{"formula": "PtGe2", "sg": "Pnnm", "case": "(110) surface, 12.7 Å film", "xc": "vdW-DF-cx", "vacuum work function [eV]": 4.4}
{"formula": "ordered GeS0.5Se0.5", "case": "neutral germanium vacancy defect (5-fold site) in a sheet, 36-atom host supercell", "xc": "DFT (PBEsol)", "vacuum work function [eV]": 4.8}